[DFT-PBEsol] MnReSb8 [P1, triclinic] (remark: doubtful: the cell and its end members may not have kept one structure): energy of mixing from ReSb4 and MnSb4 in the P-1 structure = 12.48 meV/atom
[PET-OMat-S (machine-learned potential)] K4CdAs2 [R-3m, rhombohedral], substitutional Sr impurity at the K site (10-fold site), 1 in every 16 substituted: substitution energy = -0.74 eV
[DFT-PBEsol] Tl2CdGeTe4 [I-42m], (100) surface, 8.3 Å film: theoretical smallest direct gap = 0.997 eV
[DFT-r2SCAN] Cd5ZnO6 [P-3m1, trigonal], neutral O vacancy (site 3 of 3), 36-atom simulation cell: mean outward shift of the defect site's first shell of neighbours = 0.017 Å, largest shift of a host atom = 0.147 Å
[DFT-PBE] cubic BaSi2 [P4132], Sb substituting for Si, 1 in 16: lattice constant a = 6.840 Å, mean distance from the doped site to its 3 nearest neighbours = 2.751 Å, change in volume per atom = 3.131 %
[PET-OMAD-S (machine-learned potential)] Mg2ZnSi3N6 [P31m, trigonal]: formation energy = -0.86 eV/atom
[DFT (LDA)] (100)-oriented TiNbO4 surface [Imm2, orthorhombic], 7.8 Å slab (remark: doubtful: it includes the strain energy of another functional's geometry): surface energy = 0.73 J/m2
[DFT-PBEsol] MgZn3O4 [Amm2, orthorhombic]: lattice constant a = 3.236 Å, lattice constant b = 6.451 Å, lattice constant c = 9.079 Å